Simulation summary

Q: What does HSEsol give for the (110) surface of FeNi5 (P4/mmm) (10.4 Å film) (remark: doubtful: the run may have ended in a false, metastable or unconverged electronic or spin state)?
A: The work function Φ is 4.50 eV.

Q: What does r2SCAN meta-GGA give for the Ge_{i}⁰ defect in orthorhombic SnGe11 (C222) (simulation box of 24 atoms)?
A: The maximum host-atom displacement Δr_max is 0.151 Å.

Task: estimate the HSE06 hybrid DFT result for the (11-20) surface plane of trigonal Ga2BP3 (P3m1) (slab thickness = 3.6 Å).
Answer: mean nearest-neighbour distance 2.079 Å, slab thickness between the outermost nuclei 2.531 Å and closest atom–atom distance 1.857 Å

Q: What does rev-vdW-DF2 give for monoclinic Pt2NbSeS2Te3 (Cm)?
A: The formation energy from the elements is -0.40 eV/atom.

Q: What does HSE06 hybrid DFT give for the V_{Ta}⁰ defect in monoclinic Pt4Ta (C2/m) (30-atom host supercell, Pt-rich regime) (remark: doubtful: it includes the strain energy of another functional's geometry)?
A: The E_f is 1.70 eV.

Q: What does HSE06 hybrid DFT give for the v_{S}⁰ defect (next to 1 Hf and 2 V) in a sheet of VHfS2Se2 (simulation box of 36 atoms)?
A: The mean density of states in a window of roughly ±0.4 eV centred on EF is 0.039 states/eV per atom, the spin polarization near EF is 75.82 %, the total magnetic moment per cell is 8 Bohr magnetons and the max. atomic spin moment ms is 1.485 Bohr magnetons.

Task: estimate the r2SCAN meta-GGA result for the (001) surface plane of triclinic RuAs3 (P-1) (slab thickness = 11.6 Å).
Answer: mean nearest-neighbour distance 2.394 Å, slab thickness between the outermost nuclei 11.01 Å and closest atom–atom distance 2.335 Å

Q: What does HSE06 hybrid DFT give for the W_{I} defect (site 2 of 4) in triclinic AuNaI4O12 (P1) (1/8 substitution)?
A: The a-axis lattice constant is 5.713 Å, the b is 7.937 Å, the unit-cell edge length c is 7.937 Å, the ⟨d⟩ from the doped site to its 3 NNs is 1.757 Å and the atomic volume change ΔΩ/Ω0 is 3.162 %.

Q: What does PET-OMat-S (machine-learned potential) give for the (11-20) surface of LaYCu2Si2 (P-3m1) (8.3 Å film) (remark: doubtful: the cells may differ in a second way, such as a distortion that only some of them made, so their differences needn't come from the stated change)?
A: The surface energy per unit area is 1.31 J m-2.

Q: What does HSE06 hybrid DFT give for the V_{C}⁰ defect (3-fold site) in tetragonal calcium squarate (I41/amd) (simulation box of 36 atoms)?
A: The computed max. energy gap near EF is 3.281 eV, the computed HOMO-LUMO gap is 3.281 eV, the total magnetic moment per cell is 2 Bohr magnetons and the max. atomic spin moment ms is 0.711 Bohr magnetons.

Q: What does r2SCAN+SOC give for W substituting for In in L12 Pt3In (Pm-3m) (1 in 8)?
A: The substitution energy E_sub is -0.14 eV.

Q: What does r2SCAN+rVV10 give for the Ga_{Pt} defect in 1T-platinum disulfide (P-3m1) (1/9 substitution)?
A: The substitution energy E_sub is -0.07 eV.

Task: estimate the DFT (PBEsol) result for Sn substituting for Si (10-fold site) in Ti5Si3 (I4/mcm) (1 in 12).
Answer: mean density of states in a window of roughly ±0.4 eV centred on EF 1.045 states/eV per atom

Task: estimate the r2SCAN meta-GGA result for rhombohedral CuNi (R-3m).
Answer: a-axis lattice constant 2.488 Å and unit-cell edge length c 24.51 Å

Q: What does SOGGA11 give for the V_{As}⁰ defect (site 2 of 2) in triclinic Ga2AsSb (P1) (simulation box of 32 atoms)?
A: The computed HOMO-LUMO gap is 0.000 eV.

Task: estimate the SevenNet-0 (machine-learned potential) result for cubic AlFeMnNb (F-43m).
Answer: mean atomic volume 13.4 A^3/atom